GGA-PBEsol gives SnPb3Se4 (space group Pm-3m) an enthalpy of mixing ΔH_mix from the Fm-3m end members PbSe and SnSe of 5.418 meV/atom.